Computed values

| Crystal | Space group | Functional | Remark | Result |
|---|---|---|---|---|
| InTaS₂ (indium tantalum sulfide) | P6̄m2 | r²SCAN+rVV10 | - | ΔE_f -1.02 eV atom⁻¹ |
| KSmP₂S₆ | P2₁ | DFT-HSE06 | 4f levels left out | computed VBM–CBM gap 3.57 eV |
| Na₂Cu₂MgZnTe₄ | Pm | DD-r²SCANH with spin-orbit coupling | - | smallest vertical gap relative to the band gap E_g, both from DD-r2SCANH 0.00 eV |
| CsHf2N3 | R-3m | DFT-r2SCAN | - | mean atomic volume 15.5 Å³ per atom |